Calculated properties

Task: estimate the Tersoff (force field) result for wurtzite SiGe ((11-20)-plane biaxial strain: +2.4%).
Answer: lowest optical phonon at the zone centre (negative if imaginary) 126.5 cm⁻¹

Q: What does GGA-PBEsol give for Hf2Au in I4/mmm?
A: The lowest optical phonon at the zone centre (negative if imaginary) is 83.88 cm⁻¹.

Q: What does MACE-MPA-0 (machine-learned potential) give for HfSnSi2O8 in I-4m2 (-3.6% biaxial strain in the (001) plane)?
A: The lowest optical phonon at the zone centre (negative if imaginary) is 95.30 cm⁻¹.

Task: estimate the SevenNet-0 (machine-learned potential) result for Al1 Eu1 Ga3 in I4mm.
Answer: lowest optical phonon at the zone centre (negative if imaginary) 46.37 cm⁻¹